Calculated properties

At the DD-RSH-CAM level, a Nb dopant on a Si site in HfSiO4 (hafnium silicate) (I41/amd) shows a shortest Nb–O separation, defect charge +1 of 1.79 Å, a niobium displacement from the lattice site in the +1 charge state of 0.00 Å, a shortest Nb–O separation, defect charge 0 of 1.86 Å, a niobium displacement from the lattice site in the 0 charge state of 0.00 Å, a shortest Nb–O separation, defect charge -1 of 1.92 Å and a niobium displacement from the lattice site in the -1 charge state of 0.00 Å. According to r2SCAN, a Nb dopant on a Be site in wurtzite beryllium oxide has a shortest Nb–O separation, defect charge +3 of 1.84 Å, a niobium displacement from the lattice site in the +3 charge state of 0.18 Å, a shortest Nb–O separation, defect charge +2 of 1.85 Å, a niobium displacement from the lattice site in the +2 charge state of 0.23 Å, a shortest Nb–O separation, defect charge +1 of 1.95 Å and a niobium displacement from the lattice site in the +1 charge state of 0.24 Å. At the DD-RSH-CAM level, Nb on La's site in rhombohedral LaAlO3 (R-3c) shows a shortest Nb–O separation, defect charge +2 of 1.98 Å, a niobium displacement from the lattice site in the +2 charge state of 0.59 Å, a shortest Nb–O separation, defect charge +1 of 2.04 Å, a niobium displacement from the lattice site in the +1 charge state of 0.83 Å, a shortest Nb–O separation, defect charge 0 of 2.09 Å and a niobium displacement from the lattice site in the 0 charge state of 0.79 Å.